{"compound": "MgO4Zn3", "space_group": "Pmn21", "method": "PBE+D3", "remark": "doubtful: it includes the strain energy of another functional's geometry", "ΔEf [eV/atom]": -1.75}
{"compound": "Br2CdHgI2", "space_group": "P-4m2", "system": "+3% (001) biaxial strain", "method": "GW (G₀W₀@PBE)", "theoretical min. direct gap [eV]": 2.293}
{"compound": "ZrSnTe", "space_group": "P4/nmm", "system": "on the lattice of ZrGeTe", "method": "HSE06", "theoretical energy band gap [eV]": 0.00}
{"compound": "PdRb2Te2", "space_group": "Immm", "system": "+1.5% (001) biaxial strain", "method": "PET-OMat-S (machine-learned potential)", "remark": "without LO-TO splitting", "highest Γ-point phonon frequency [cm⁻¹]": 182}